C29H23OP in Cc by rVV10 (remark: without LO-TO splitting) → highest-frequency Γ mode without LO–TO splitting 3134 cm^-1
TaNbV2C3 in R3m by MACE-MPA-0 (machine-learned potential) (remark: without LO-TO splitting) → highest-frequency Γ mode without LO–TO splitting 613 cm^-1
MnCo4Pd4 in I4/mmm by DFT (PBEsol) (remark: without LO-TO splitting) → highest-frequency Γ mode without LO–TO splitting 274 cm^-1
CH3F2NOS in P-1, at 1 GPa by r²SCAN+D3(BJ) (remark: without LO-TO splitting) → highest-frequency Γ mode without LO–TO splitting 3168 cm^-1
K2PtI3Br in Amm2 by DFT (PBEsol) (remark: without LO-TO splitting) → highest-frequency Γ mode without LO–TO splitting 211 cm^-1
Y4SeTe2 in R-3m by MACE-MPA-0 (machine-learned potential) (remark: without LO-TO splitting) → highest-frequency Γ mode without LO–TO splitting 181 cm^-1
VMnFe4 in F-43m by DFT (PBEsol) (remark: doubtful; without LO-TO splitting) → highest-frequency Γ mode without LO–TO splitting 466 cm^-1
FeCoPd4Pt10 in C2/m by PET-OMat-S (machine-learned potential) (remark: without LO-TO splitting) → highest-frequency Γ mode without LO–TO splitting 202 cm^-1
Fe5Pt6Pd in Cmmm by EAM (force field) (remark: without LO-TO splitting) → highest-frequency Γ mode without LO–TO splitting 233 cm^-1
SrPbHgO2Cl2 in Cm by DFT (PBEsol) (remark: without LO-TO splitting) → highest-frequency Γ mode without LO–TO splitting 584 cm^-1
Ir2Ga2Sn in P-3m1 by HSE06 hybrid DFT (remark: without LO-TO splitting) → highest-frequency Γ mode without LO–TO splitting 230 cm^-1
delta-vanadium(III) nitride, in the unit cell of TiN by r2SCAN meta-GGA (remark: doubtful; without LO-TO splitting) → highest-frequency Γ mode without LO–TO splitting 333 cm^-1
ZrPo in P6_3/mmc, +1.5% [1-100] uniaxial strain by HSE06 hybrid DFT (remark: without LO-TO splitting) → highest-frequency Γ mode without LO–TO splitting 177 cm^-1
Pb5STe4 in R-3m by PET-OMat-S (machine-learned potential) (remark: without LO-TO splitting) → highest-frequency Γ mode without LO–TO splitting 188 cm^-1
Hf2OsIn in P4/mmm by HSE06 hybrid DFT (remark: without LO-TO splitting) → highest-frequency Γ mode without LO–TO splitting 164 cm^-1
Sn2N2BrI in Pmm2 by r²SCAN+D3(BJ) (remark: without LO-TO splitting) → highest-frequency Γ mode without LO–TO splitting 761 cm^-1
BeHg3STe3 in Amm2 by PET-OMat-S (machine-learned potential) (remark: without LO-TO splitting) → highest-frequency Γ mode without LO–TO splitting 436 cm^-1
Pb4Zn2N2AsP in Pm by MACE-MPA-0+D3(BJ) (machine-learned potential) (remark: doubtful: it relaxed to a cell whose proportions differ from the given one's by over 8%; without LO-TO splitting) → highest-frequency Γ mode without LO–TO splitting 549 cm^-1
zinc metasilicate in Ibam, +2% [001] uniaxial strain by r2SCAN meta-GGA (remark: without LO-TO splitting) → highest-frequency Γ mode without LO–TO splitting 1092 cm^-1
LaSn in Pm-3m by MACE-MPA-0 (machine-learned potential) (remark: without LO-TO splitting) → highest-frequency Γ mode without LO–TO splitting 95 cm^-1
Cs2HfF4Cl2 in C2/m by DFT-LDA (remark: doubtful: it relaxed to a cell whose proportions differ from the given one's by over 8%; without LO-TO splitting) → highest-frequency Γ mode without LO–TO splitting 574 cm^-1
CoNi5Si6 in Pmm2 by DFT (PBEsol) (remark: without LO-TO splitting) → highest-frequency Γ mode without LO–TO splitting 427 cm^-1
La3Rh2CdGa2 in Amm2 by DFT (PBEsol) (remark: without LO-TO splitting) → highest-frequency Γ mode without LO–TO splitting 182 cm^-1
TaNbC2 in P-6m2, pressurized to 20 GPa by r2SCAN meta-GGA (remark: without LO-TO splitting) → highest-frequency Γ mode without LO–TO splitting 794 cm^-1